bare Si(100), with buckled dimers (p(2×2)), surface Si atom (bonded to 3 Si, and to Pt of the adsorbate; 0.3 Å below the adsorbate-free surface's top heavy atom) beside reacted Pt(MeCp)Me3 (split into C8H13Pt (on Si) and CH3 (on Si)), coverage 0.85 per nm² / HSE06 ΔSCF on r2SCAN+rVV10 geometries (remark: its lab check passed, but had no case like this; other products may be lower) / Si 2p3/2 BE (vs. E_vac of the adsorbate-free surface, one-point calibration to experiment): 104.95 eV / silicon 2p3/2 core-electron binding energy shift (ΔCEBE) from the same level in the substrate: 0.66 eV